First-principles data

atomic F adsorbate/Mo(110) system
functional: RPBE//rev-vdW-DF2
remark: the same calculation in rev-vdW-DF2 missed its lab check on binding energies
Gibbs free energy change on adsorption (harmonic) at 200 °C and 10 Pa: -3.60 eV
Gibbs free energy change on adsorption (harmonic) at 300 °C and 10 Pa: -3.39 eV
Gibbs free energy change on adsorption (harmonic) at 400 °C and 10 Pa: -3.18 eV

SiH3OC(CF3)(CHC(CF3)(O)) adsorbed on the Rh (211) facet
functional: rev-vdW-DF2
remark: this method missed its lab check on binding energies; some starts fell apart, so it may be short-lived
Gibbs free energy change on adsorption (harmonic) at 200 °C and 10 Pa: -0.93 eV
Gibbs free energy change on adsorption (harmonic) at 300 °C and 10 Pa: -0.63 eV
Gibbs free energy change on adsorption (harmonic) at 400 °C and 10 Pa: -0.32 eV

SiH3N(C(CH3)(NCH(CH3)2))(CH(CH3)2) adsorbed on Ni/Si-terminated NiSi(111)
functional: optB88-vdW//rev-vdW-DF2
remark: the same calculation in rev-vdW-DF2 missed its lab check on binding energies
Gibbs free energy change on adsorption (harmonic) at 200 °C and 10 Pa: 0.07 eV
Gibbs free energy change on adsorption (harmonic) at 300 °C and 10 Pa: 0.39 eV
Gibbs free energy change on adsorption (harmonic) at 400 °C and 10 Pa: 0.70 eV

SiI2(CH3)2 adsorbed on Cu(111)
functional: rev-vdW-DF2
remark: this method missed its lab check on binding energies
Gibbs free energy change on adsorption (harmonic) at 200 °C and 10 Pa: 0.54 eV
Gibbs free energy change on adsorption (harmonic) at 300 °C and 10 Pa: 0.79 eV
Gibbs free energy change on adsorption (harmonic) at 400 °C and 10 Pa: 1.05 eV

AlH2I adsorbed on Al-terminated Al3Ti(110)
functional: r²SCAN+rVV10//rev-vdW-DF2
remark: the same calculation in rev-vdW-DF2 missed its lab check on binding energies
Gibbs free energy change on adsorption (harmonic) at 200 °C and 10 Pa: -0.94 eV
Gibbs free energy change on adsorption (harmonic) at 300 °C and 10 Pa: -0.67 eV
Gibbs free energy change on adsorption (harmonic) at 400 °C and 10 Pa: -0.40 eV

1,3-cyclohexadiene adsorbed on W(110), chd: 1,3-cyclohexadiene
functional: r²SCAN+rVV10//rev-vdW-DF2
remark: the same calculation in rev-vdW-DF2 missed its lab check on binding energies
Gibbs free energy change on adsorption (harmonic) at 200 °C and 10 Pa: -1.89 eV
Gibbs free energy change on adsorption (harmonic) at 300 °C and 10 Pa: -1.60 eV
Gibbs free energy change on adsorption (harmonic) at 400 °C and 10 Pa: -1.31 eV

adsorbed CH4 on the Al-terminated γ-TiAl(110) surface
functional: rev-vdW-DF2
remark: this method missed its lab check on binding energies
Gibbs free energy change on adsorption (harmonic) at 200 °C and 10 Pa: 0.68 eV
Gibbs free energy change on adsorption (harmonic) at 300 °C and 10 Pa: 0.83 eV
Gibbs free energy change on adsorption (harmonic) at 400 °C and 10 Pa: 0.98 eV

Si(CH3)3(OC(CH3)(CHC(CH3)(O))) on Ir(111)
functional: rev-vdW-DF2
remark: this method missed its lab check on binding energies
Gibbs free energy change on adsorption (harmonic) at 200 °C and 10 Pa: -0.55 eV
Gibbs free energy change on adsorption (harmonic) at 300 °C and 10 Pa: -0.20 eV
Gibbs free energy change on adsorption (harmonic) at 400 °C and 10 Pa: 0.14 eV

AlH(N(CH3)2)2 adsorbed on Al-terminated θ-CuAl2(001)
functional: optB88-vdW//rev-vdW-DF2
remark: the same calculation in rev-vdW-DF2 missed its lab check on binding energies
Gibbs free energy change on adsorption (harmonic) at 200 °C and 10 Pa: -1.16 eV
Gibbs free energy change on adsorption (harmonic) at 300 °C and 10 Pa: -0.84 eV
Gibbs free energy change on adsorption (harmonic) at 400 °C and 10 Pa: -0.53 eV

O2 adsorbed on the Hf/N-terminated HfN(100) surface
functional: RPBE//rev-vdW-DF2
remark: the same calculation in rev-vdW-DF2 missed its lab check on binding energies; the program warned about an electronic state
Gibbs free energy change on adsorption (harmonic) at 200 °C and 10 Pa: -2.37 eV
Gibbs free energy change on adsorption (harmonic) at 300 °C and 10 Pa: -2.12 eV
Gibbs free energy change on adsorption (harmonic) at 400 °C and 10 Pa: -1.87 eV

RuF4 adsorbed on the Al-terminated RuAl(100) surface
functional: optB88-vdW//rev-vdW-DF2
remark: the same calculation in rev-vdW-DF2 missed its lab check on binding energies
Gibbs free energy change on adsorption (harmonic) at 200 °C and 10 Pa: -7.11 eV
Gibbs free energy change on adsorption (harmonic) at 300 °C and 10 Pa: -6.81 eV
Gibbs free energy change on adsorption (harmonic) at 400 °C and 10 Pa: -6.51 eV

Al(Me-amd)Cl2/Al3Sc(111) (Al/Sc termination), Me-amd: N,N'-dimethylacetamidinate
functional: optB88-vdW//rev-vdW-DF2
remark: the same calculation in rev-vdW-DF2 missed its lab check on binding energies; a pose with a barely broken bond is lower; some starts fell apart, so it may be short-lived
Gibbs free energy change on adsorption (harmonic) at 200 °C and 10 Pa: -0.08 eV
Gibbs free energy change on adsorption (harmonic) at 300 °C and 10 Pa: 0.23 eV
Gibbs free energy change on adsorption (harmonic) at 400 °C and 10 Pa: 0.53 eV